Simulation summary

[PBEsol on HSE06 geometries] 2H-aluminum nitride, lithium–carbon complex (Li_Al–C_N), charge -2, spin 1/2, about C3v symmetry, nucleus: N with 4 Al at 1.87 to 1.94 Å, 2.95 Å from the atom with the most spin, mean of 3 alike: isotropic ¹⁴N hyperfine coupling a = 7.12 MHz, axial ¹⁴N hyperfine coupling b (A∥ = a + 2b) = 2.01 MHz, quadrupole coupling eQVzz/h of ¹⁴N = 0.12 MHz, net spin on the atom (in its Voronoi cell) = 0.039 electrons
[PBEsol on HSE06 geometries] wurtzite gallium nitride, nitrogen–silicon complex (N_i–Si_Ga), charge +1, spin 1/2, about Cs symmetry, nucleus: N with 1 N at 1.35 Å and 2 Ga at 1.90 Å, part of the defect and with the most spin: isotropic ¹⁴N hyperfine coupling a = 18.8 MHz, axial ¹⁴N hyperfine coupling b (A∥ = a + 2b) = 30.8 MHz, quadrupole coupling eQVzz/h of ¹⁴N = -2.99 MHz, net spin on the atom (in its Voronoi cell) = 0.593 electrons